First-principles data

DD-PBE0 on HSE06 geometries run on 4H-SiC (P63mc), As on Si's site next to vanadium (V, which isn't a vacancy) on Si's site, 4H polytype, charge 0, spin 1, on the hexagonal site of Si and the quasi-cubic site of Si, about Cs symmetry, nucleus: Si with 4 C at 1.84 to 1.90 Å, 3.09 Å from the atom with the most spin, mean of 2 alike finished: atomic spin population (Voronoi partitioning) = 0.010 electrons
HSE06 run on hafnium dioxide (HfO2) (Pca2_1), Sc-N pair (ScHf–NO), charge +1, spin 1/2, on the O site with 3 Hf at a mean 2.10 Å, about C1 symmetry, nucleus: Sc with 6 O at 1.99 to 2.27 Å and 1 N at 2.08 Å, part of the defect, 2.08 Å from the atom with the most spin (remark: the electron may be partly the host's own) finished: atomic spin population (Voronoi partitioning) = 0.001 electrons, local s-channel spin population (PAW-sphere projection) = -0.001 electrons, N_d↑ − N_d↓ in the atom's PAW sphere = -0.001 electrons
PBEsol on HSE06 geometries run on diamond cubic elemental silicon, substitutional S atom (SSi), charge +1, spin 1/2, about Td symmetry, nucleus: Si with 4 Si at 2.35 to 2.36 Å, 4.5 Å from the atom with the most spin, mean of 6 alike finished: atomic spin population (Voronoi partitioning) = 0.001 electrons